Simulation summary

Task: estimate the PBE result for NbFe6Ge6 (P6/mmm, hexagonal) (remark: doubtful: it includes the strain energy of another functional's geometry).
Answer: heat of formation -0.1 eV atom⁻¹

Q: What does WC give for TaW4 (Fmmm, orthorhombic) (remark: doubtful: it includes the strain energy of another functional's geometry)?
A: The heat of formation is -0.1 eV atom⁻¹.

Q: What does MACE-MPA-0 (machine-learned potential) give for MgBi2O5 (Cmcm, orthorhombic)?
A: The heat of formation is -1.5 eV atom⁻¹.

Q: What does PBE give for ordered Cs0.5Rb0.5Cl0.5I0.5 (R3m, rhombohedral)?
A: The heat of formation is -1.8 eV atom⁻¹.

Task: estimate the r2SCAN result for TaNbN (P3m1) (remark: doubtful: it includes the strain energy of another functional's geometry).
Answer: heat of formation -0.9 eV atom⁻¹

Task: estimate the PET-OMAD-S (machine-learned potential) result for BeMg3S3Se (R3m, rhombohedral).
Answer: heat of formation -1.2 eV atom⁻¹

Q: What does PBEsol give for TiWGe2Si2 (C2, monoclinic)?
A: The heat of formation is -0.4 eV atom⁻¹.

Q: What does PBE give for Er2NiGa12 (P4/nbm, tetragonal)?
A: The heat of formation is -0.3 eV atom⁻¹.

Task: estimate the LAK result for Ac3Ge (P63/mmc) (remark: doubtful: it includes the strain energy of another functional's geometry).
Answer: heat of formation -0.1 eV atom⁻¹

Task: estimate the LAK result for GaAl2F9 (P4/mmm, tetragonal) (remark: doubtful: it includes the strain energy of another functional's geometry).
Answer: heat of formation -3.6 eV atom⁻¹

Q: What does r2SCAN give for RbAlSiO4 (P63)?
A: The heat of formation is -3.1 eV atom⁻¹.

Task: estimate the SevenNet-0 (machine-learned potential) result for ordered PbS0.6Te0.4 (I4/mmm, tetragonal).
Answer: heat of formation -0.5 eV atom⁻¹

Q: What does PBE give for TiSiO4 (R3m, rhombohedral)?
A: The heat of formation is -2.9 eV atom⁻¹.

Q: What does PBE give for NaCuClI (P4/mmm, tetragonal)?
A: The heat of formation is -0.9 eV atom⁻¹.

Q: What does PBE+D3(BJ) give for W2MoReSe8 (Pm, monoclinic)?
A: The heat of formation is -0.4 eV atom⁻¹.

Task: estimate the r²SCAN+rVV10 result for cubic perovskite AlBiO3.
Answer: heat of formation -2.3 eV atom⁻¹